Simulation summary

We ran r2SCAN+rVV10 on the (11-20) surface of Pd2NiAu (R-3m) (6.9 Å film) and found that its work function Φ is 4.8 eV.